[N12] Cs2SnCl5I [I4mm, #107], cell parameters taken from Cs2GeCl5I: lowest optical phonon at the zone centre (negative if imaginary) = -32.89 cm⁻¹, mean electronic relative permittivity = 2.971, long-wavelength refractive index (mean over directions) = 1.724
[rVV10] Ca2Al2Se5 [P-3m1, #164], ε_biax = +1% in the (0001) plane: lowest optical phonon at the zone centre (negative if imaginary) = 38.07 cm⁻¹
[PBEsol] Ag3CuIn2 [Pm, #6], [001]–[010] shear strain: +0.75%: lowest optical phonon at the zone centre (negative if imaginary) = 60.28 cm⁻¹
[MACE-MPA-0 (machine-learned potential)] Ba3Pd3Zn3AlSi2 [Cm, #8]: lowest optical phonon at the zone centre (negative if imaginary) = 49.14 cm⁻¹
[HSE06] Ag2CdSiS4 [Pmn2_1, #31]: lowest optical phonon at the zone centre (negative if imaginary) = 35.09 cm⁻¹
[MACE-MPA-0 (machine-learned potential)] delafossite ScCuO2 [R-3m, #166], ε_biax = +0.5% in the (11-20) plane: lowest optical phonon at the zone centre (negative if imaginary) = 126.1 cm⁻¹
[PBEsol] Rh2In3 [P-3m1, #164], under 16 GPa pressure: lowest optical phonon at the zone centre (negative if imaginary) = 121.4 cm⁻¹
[LDA] GaGeP [P3m1, #156], [0001]–[11-20] shear strain: +4.5%: lowest optical phonon at the zone centre (negative if imaginary) = 62.64 cm⁻¹